Simulation summary

* Co5 Er3 Mn4 Pb6 (space group #65): PBE formation enthalpy 0.2 eV atom⁻¹
* NbVO5 (space group Cm), +3% biaxial strain in the (001) plane: HSE06 calculated E_g (direct) 3.287 eV
* Sn3Nb3C4Ge2 (space group P3m1): rev-vdW-DF2 formation enthalpy 0.4 eV atom⁻¹
* Hg1 Mg1 Se1 Te1 (space group #160): PET-OMAD-S (machine-learned potential) (remark: without LO-TO splitting) highest Γ-point phonon frequency 242 cm-1